CoSi2 (Fm-3m), cleavage through a sheet of Fe on Co sites in the (111) plane, fluorite-type structure, 2.05 Fe per nm² or 1 per 4 primitive cells of the plane, neutral cell, cut between atomic planes 1.53 Å apart, with Si outermost on both sides | r²SCAN | unrelaxed cleavage energy at full separation: 3.421 J/m^2
gaseous InMe(SH), name: methyl(sulfanyl)indium | binary-encounter-Bethe (BEB) theory on G0W0 levels//ωB97X-D3(BJ) (remark: not checked against measurements) | total ionisation cross section σ_ion for 8 eV electrons: 0.0631 Å² | total ionisation cross section σ_ion for 10 eV electrons: 0.538 Å² | total ionisation cross section σ_ion for 12 eV electrons: 1.54 Å² | total ionisation cross section σ_ion for 15 eV electrons: 3.29 Å² | total ionisation cross section σ_ion for 20 eV electrons: 6.13 Å² | total ionisation cross section σ_ion for 30 eV electrons: 9.66 Å²
monoclinic hafnium(IV) oxide (P2₁/c), (S_O–Sr_Hf) defect complex, charge +1, spin 1/2, on the O site with 3 Hf at a mean 2.08 Å, about C1 symmetry, nucleus: O with 1 S at 2.03 Å and 3 Hf at 2.15 to 2.21 Å, 2.03 Å from the atom with the most spin | HSE (remark: this charge is never the stable one) | oxygen-17 hyperfine interaction tensor eigenvalue closest to zero: -14.8 MHz | principal component of A(¹⁷O) with the second-largest magnitude: -15.8 MHz | ¹⁷O HFC principal value A_ii (greatest in magnitude): -125 MHz | core-polarisation term of the isotropic ¹⁷O HFCC: 30.8 MHz
H interstitial near the HfO₂–Ge(001) interface, 0.4 Å into the Ge from interface 2, the lower (001) face of Ge against HfO2, bonded to 1 O at charge +1, bonded to 1 O at charge -1, Fermi level at the VBM of Ge, against H2 molecules | HISS (remark: one site in one model; its rebonding leaves an atom further out short of a bond; not checked against measurements) | formation energy (q = 0): 1.73 eV
Si-N hydrolysis at Si(NH₂)₂-NH in the silicon nitride model ring Si(NH₂)₂NH(SiH₂NH)₃ (aq), associative pathway in pure water, 3 extra explicit H2O | ωB97M-V/SMD//B3LYP-D4 (remark: this method missed its lab check; ωB97M-V's Si-N barriers are far below those from measured etch rates) | gas-phase electronic contribution to ΔG‡ at 25 °C: 27.1 kJ mol⁻¹ | implicit solvation term in ΔG‡ (25 °C): 2.9 kJ mol⁻¹ | zero-point energy contribution to the Gibbs free energy of activation at 25 °C: 6.4 kJ mol⁻¹ | thermal enthalpy term in the activation free energy at 25 °C: -2.2 kJ mol⁻¹ | entropic contribution (−TΔS‡) to the Gibbs free energy of activation at 25 °C: 50.9 kJ mol⁻¹
β-Si3N4(0001) with 6.0 NH2 and 6.0 NH per nm², then modified (NH2 replaced by Br: 0.7 per nm²), recoil ejection of SiBr from the surface, kick along the outward normal to the group SiBr as a whole, which has 3 Si-N bonds to the surface and whose Si lies 2.30 Å below the highest atom, 1.50 nm² cell at 0 K, one trajectory after a recoil of 64.16 eV | r2SCAN molecular dynamics | ΔPE at 5.05 fs: 2.33 eV | ΔPE at 10.12 fs: 6.04 eV | ΔPE at 15.23 fs: 8.76 eV | ΔPE at 20.34 fs: 10.40 eV | ΔPE at 25.47 fs: 11.55 eV | ΔPE at 30.62 fs: 12.78 eV
chlorine incorporated in place of oxygen in an amorphous oxide of In, Ga and Zn in the atomic ratio 4:1:1, O site with original O–In bond lengths of 2.12, 2.15, 2.17 and 2.20 Å, E_F at the CBM, referenced to ½Cl₂ and ½O₂ | HSE (remark: a learned potential made the glass; not checked against measurements; one site in one model; includes a lasting rearrangement of the glass) | defect formation energy, q = +1: 1.55 eV
4H-SiC (P63mc), C on Si's site next to F on C's site, 4H polytype, charge +2, spin 1/2, on the hexagonal site of Si and the quasi-cubic site of C, about Cs symmetry, nucleus: C with 1 C at 1.56 Å and 3 Si at 1.92 to 1.94 Å, 1.56 Å from the atom with the most spin, mean of 2 alike | r2SCAN on HSE06 geometries (remark: in a test radical the isotropic part was over 25% off the all-electron value) | isotropic ¹³C hyperfine coupling constant: -18.9 MHz | anisotropic ¹³C HFC A_aniso (A∥ = A_iso + 2A_aniso): 1.58 MHz
ordered AlSb₀.₅As₀.₅ (P4̄m2), Pb_Al, ordered alloy | HSE (remark: this method missed its lab check on levels) | zero-phonon energy for hole capture at a centre of charge 0: 1.05 eV | Franck–Condon shift for hole capture at charge 0: 0.25 eV | mean energy of the phonons coupled to hole capture by a centre of charge 0: 25 meV | lower bound to the Huang-Rhys S factor for hole capture at a centre in charge state 0: 10.1 | classical hole capture barrier from the configuration coordinate diagram (initial charge 0): 0.64 eV | peak photon energy emitted if hole capture by the 0 charge state is radiative: 0.80 eV
indium zinc oxide (amorphous, 1 In per 5 Zn), Zn atom (bonded to 4 O; 3.71 Å from the defect) at interstitial H (charge -1; as a hydroxyl; nearest metals Zn at 2.5 Å, Zn at 2.5 Å, Zn at 2.6 Å, Zn at 2.7 Å and In at 2.9 Å) | r²SCAN (remark: not checked against measurements; a learned potential made the glass; it may ionize in a larger cell; metals trap two of the electrons, and in HSE06 such forms are almost never as stable as charge +1; includes a lasting rearrangement of the glass; without the cell's charged background, about 0.2 eV higher per unit of positive charge; with the core hole its sign may differ) | ΔE_B(Zn 1s, initial state) with respect to the pristine-film Zn average: -0.04 eV | initial-state Zn 1s core-level binding energy shift relative to the same atom in the defect-free structure: 0.00 eV
amorphous In-Zn oxide (In:Zn = 1:3), Zn atom (bonded to 4 O; 3.60 Å from the defect) at an O vacancy (charge 0; the missing O was bonded to 4 Zn; nearest metals Zn at 1.2 Å, Zn at 1.5 Å, Zn at 2.6 Å, Zn at 3.0 Å and Zn at 3.0 Å) | LAK on r2SCAN geometries (remark: such values missed their lab check; a learned potential made the glass; it may ionize in a larger cell; includes a lasting rearrangement of the glass) | ⁶⁷Zn NMR quadrupolar coupling parameter C_Q: 16.9 MHz
amorphous oxide with a metal composition of In:Ga:Zn = 1:2:1, O atom (bonded to 1 In, 1 Ga and 1 Zn; 3.22 Å from the defect) at interstitial H (charge -1; as H on metal; nearest metals Ga at 1.6 Å, Ga at 2.7 Å, Zn at 2.7 Å, Zn at 3.0 Å and Zn at 3.3 Å) | r²SCAN (remark: such values missed their lab check; a learned potential made the glass; usually not the lowest form at this charge; the sign means little, as η is near 1) | C_Q (e²qQ/h) of ¹⁷O: 5.21 MHz | quadrupole asymmetry parameter η: 0.92
indium gallium oxide (amorphous, 3 In per 1 Ga), O atom (bonded to 2 In and 1 Ga; 3.26 Å from the defect) at interstitial H (charge +1; as a hydroxyl; nearest metals In at 2.6 Å, In at 2.6 Å, In at 2.6 Å, In at 2.8 Å and In at 3.2 Å) | r²SCAN (remark: not checked against measurements; a learned potential made the glass; includes a lasting rearrangement of the glass; without the cell's charged background, about 0.2 eV higher per unit of positive charge; with the core hole its sign may differ) | ΔE_B(O 1s, initial state) with respect to the pristine-film O average: -0.11 eV | initial-state O 1s core-level binding energy shift relative to the same atom in the defect-free structure: 0.20 eV
wurtzite AlN (P63mc), W on Al's site, charge +2, 1 unpaired electron | GGA-PBEsol (remark: from a small supercell, whose images affect the defect strongly; the force constants are rough; sensitive to a small gap between the defect's levels) | longitudinal force constant Φ_L(W–N) for the 2 N atoms nearest to W: 17.8 eV/Å² | k_stretch(W–N) for the 3rd nearest N: 17.7 eV/Å² | bond-stretching force constant k between W and its 4th closest N atom: 15.1 eV/Å²
elementary step N₂H₄* → 2 NH₂* over Mo(110) in the presence of 2.3 coadsorbed acac ligands per nm², 1.75 nm² cell, acac: acetylacetonate | harmonic transition-state theory on optB88-vdW//rev-vdW-DF2 (remark: the same calculation in rev-vdW-DF2 missed its lab check on clean surfaces' barriers; the layer has a lower arrangement that the search missed; any barrier to entering the layer is left out) | log10 of the reactive uptake coefficient at 300 °C, excluding site blocking by the layer: 0.0
Ru(CH₂CHCHCH₂)(CO)₃(a) → Ru(CH₂CHCHCH)(CO)₃(a) + H(a) on the Ru(0001) surface with a preadsorbed hydrogen density of 10.1 atoms/nm², surface cell area 1.59 nm² | harmonic transition-state theory on optB88-vdW//rev-vdW-DF2 (remark: the same calculation in rev-vdW-DF2 missed its lab check on clean surfaces' barriers; a ligand is bound by another atom than usual; the search may have missed a lower arrangement of the layer; may be too fast, as any rise to the separated fragments isn't counted) | 200 °C forward rate constant, log10(k/s⁻¹): 7.4 | 300 °C forward rate constant, log10(k/s⁻¹): 8.4 | 400 °C forward rate constant, log10(k/s⁻¹): 9.1
interstitial H in amorphous In-Ga oxide (In:Ga = 1:5) | HISS + transition-state theory with r2SCAN prefactors (remark: a learned potential made the glass; the activation energy is too high, to judge by measurements) | sample-to-sample standard deviation of the diffusion activation energy, charge +1, 100–400 °C: 0.14 eV
pristine Ir(111), band of the bend of CH bonded to two C and Pt (the 3rd highest in wavenumber of 4 such; one mode per cell) at the reacting site after the step Pt(MeCp)Me3 → C9H15Pt* + H* (Pt(MeCp)Me3 dissociates at a C-H bond of the ring's methyl), cell area 1.0 nm² | rev-vdW-DF2 (remark: such values missed their lab check in r2SCAN+rVV10; the product may have lower forms) | harmonic vibrational frequency: 867 cm^-1
otherwise H-covered Si(110), band of the Si-H stretch of SiH bonded to three Si (4 modes per cell) at the reacting site after the step BCl3(g) → BCl2* + Cl* (at two bonded surface atoms (bare Si and bare Si)), 1.3 nm² cell | r2SCAN+rVV10 (remark: the product may have lower forms) | harmonic vibrational frequency (intensity-weighted average): 2178 cm^-1 | Morse-estimated fundamental ν_01: 2100 cm^-1 | harmonic frequency with H replaced by D: 1566 cm^-1
S diffusion along the coincidence-site-lattice interface between Cu(111) and Ta-terminated WC-structured TaN(0001), 4:3 heterointerface supercell, azimuthal angle 30°, misfit strain of -0.6% and -0.6% accommodated in TaN | r²SCAN (remark: this method missed its lab check; an idealized interface; may depend on the cell's width) | S_Cu–V_Cu pair migration barrier along [1̄01]: 0.72 eV | S_Cu–V_Cu pair migration barrier along [12̄1]: 0.72 eV
hydroxylated α-cristobalite SiO₂(101) (single silanols, 4.9 OH/nm²), band of the Si-O stretch of OH bonded to Si (mixed with the bend of OH bonded to Si; motion of the slab's own bonds; the higher in wavenumber of 2 such; 2 modes per cell) at the reacting site after the step O-H* + SiMe3(OMe) → O-SiMe2(OMe)* + CH4, cell area 1.6 nm² | rev-vdW-DF2 (remark: such values missed their lab check in r2SCAN+rVV10; the product may have lower forms) | harmonic vibrational frequency (intensity-weighted average): 959 cm^-1
rearranged form of bare monoclinic ZrO2(001), after adsorbing 16.8 HF per nm², reaction HF(g) → HF(surface, split or whole), 1.07 nm² cell | HSE06//r2SCAN+rVV10 (remark: not checked against measurements; a rebuilt layer, which a real surface needn't reach) | average reaction energy from zero to this coverage: -1.27 eV | mean ΔE_rxn from 11.2 nm⁻² up to this coverage: -0.92 eV
thermal ALD of TiSi2 on Si/Ti-terminated C54-TiSi2(131) (axes a < b < c) from Ti(N(CH3)2)4, then SiHCl3, then H2, doses: 10 Pa for 2 s then 100 Pa for 10 s then 100 Pa for 10 s, with 5 s purges | a mean-field microkinetic model on rev-vdW-DF2 (worse than guessing on published processes) (remark: this model missed its lab check; the model has no sink for the precursor's carbon, so any that stays limits growth; some by-products' volatility is assumed; whether it grows is reversed if a metal atom can join or leave the film with one halogen; saturation is unsure, as dense layers rebuild the surface; no growth of TiSi2, with solid Si3N4 favoured; that may be false, as this functional puts deposition too far uphill) | net growth per cycle (GPC) of Si at 100 °C: 0.00 atoms/nm² | net growth per cycle (GPC) of Ti at 100 °C: 0.00 atoms/nm² | net growth per cycle (GPC) of Si at 200 °C: 0.0075 atoms/nm² | net growth per cycle (GPC) of Ti at 200 °C: 0.00 atoms/nm²
Si–N bond cleavage by H₃PO₄ together with H₃O⁺ in the silicon nitride cluster model Si(NHSiH₃)F₂-NHSiH₃ in aqueous solution, associative mechanism, 3 additional explicit waters, preformed etchant complex at 1 mol/L | ωB97M-V/C-PCM//B3LYP-D4 (remark: this method missed its lab check) | free energy of the pre-reaction complex with respect to the isolated reactants at 25 °C: 43.5 kJ mol⁻¹ | ΔG‡(TS1) vs. separated reactants (Si–O formation, 25 °C): 52.4 kJ mol⁻¹ | Gibbs energy change from the separated reactants to the first intermediate (adduct) at 25 °C: 26.7 kJ mol⁻¹ | G(INT2, adduct) − G(separated reactants) at 25 °C: 10.7 kJ mol⁻¹ | relative free energy of the product complex (PC) at 25 °C, with the sum of the isolated reactants set to zero: -43.8 kJ mol⁻¹
anatase titanium(IV) oxide (I4₁/amd), Y_Ti, μ_tot(q = 0) = 1 μB, μ_tot(q = -1) = 0 μB | DD-r2SCAN (remark: the same atoms are lower as another defect; such values missed their lab check) | vertical photoluminescence energy for electron capture at charge 0: 1.21 eV
magnesium monoxide (Fm3̄m), (B_Mg–Sc_Mg) defect complex, charge +1, spin 1/2, about Cs symmetry, nucleus: B with 3 O at 1.53 to 1.54 Å and 3 Mg at 2.53 Å, part of the defect and with the most spin | r2SCAN on HSE06 geometries (remark: in a test radical the isotropic part was over 25% off the all-electron value) | isotropic component of the boron-11 hyperfine interaction: 681 MHz | ¹¹B anisotropic hyperfine constant b (A∥ = a + 2b): 38.2 MHz
H abstraction from CH₃OH* forming CH₂OH* and H* on Rh(111) functionalized with 1.3 acac per nm², 1.57 nm² cell, acac: acetylacetonate | r2SCAN+rVV10//rev-vdW-DF2 (remark: the same calculation in rev-vdW-DF2 missed its lab check on clean surfaces' barriers; any barrier to entering the layer is left out; the slab's lower magnetic state isn't used) | TS energy vs. gas-phase reactant: -0.42 eV
Si0.5Ge0.5(100)-(2×1), with one H on each dimer atom, then modified (added HF: 2.4 per nm²), recoil ejection of SiH2 from the surface, kick along the outward normal to the group SiH2 as a whole, which has 2 Si-Ge bonds to the surface and whose Si lies 2.95 Å below the highest atom, 1.22 nm² cell at 0 K | HSE06 on r2SCAN geometries (remark: not checked against measurements) | frozen-geometry removal energy E_rem of neutral SiH₂: 4.72 eV
iridium monosilicide (Pnma), free-standing 0.86 nm diameter [001] nanowire, 26 atoms/cell, cell formula Ir₁₃Si₁₃ | RPBE on rescaled r2SCAN geometries | electronic density of states at the Fermi energy, N(E_F): 0.479 states/(eV atom)
F_O-doped MgZnO₂ (Pmc21) at 6.25% site fraction, 2.6×10²¹ F/cm³, ordered alloy, periodic array of neutral dopants, site beside 2 Mg and 2 Zn, at the undoped r2SCAN lattice, site symmetry m, no spin-orbit coupling | r²SCAN (remark: not checked against measurements; another form is close in energy, and other methods may prefer it) | Fermi level position above the CBM: 1.530 eV
bare cubic TaN(100), distorted, surface N atom (bonded to 4 Ta, and to Al of the adsorbate; 0.2 Å above the adsorbate-free surface's top heavy atom) beside intact adsorbed AlEt3, coverage 0.65 per nm² | RPBE ΔSCF on r2SCAN+rVV10 geometries (remark: its lab check passed, but had no case like this; the thin slab distorts; the surface is metastable, as it has a lower form; the slab is probably too thin, so it may be 0.4 eV off) | N 1s binding energy (referenced to the Fermi level, calibrated to one measured line): 397.78 eV | N 1s binding energy shift relative to the substrate peak: -0.67 eV
HfSiO4 (I41/amd), B on Si's site next to Si on Hf's site, charge -2, spin 1/2, about Cs symmetry, nucleus: B with 4 O at 1.46 to 1.54 Å, part of the defect, 2.41 Å from the atom with the most spin | HSE (remark: in a test radical the isotropic part was over 25% off the all-electron value) | smallest-magnitude principal value of the ¹¹B hyperfine tensor: 0.70 MHz | middle ¹¹B hyperfine tensor eigenvalue (ordered by magnitude): -0.81 MHz | ¹¹B principal hyperfine component A_zz (largest in magnitude): -1.46 MHz | core-polarization correction to the ¹¹B Fermi-contact hyperfine coupling: 0.28 MHz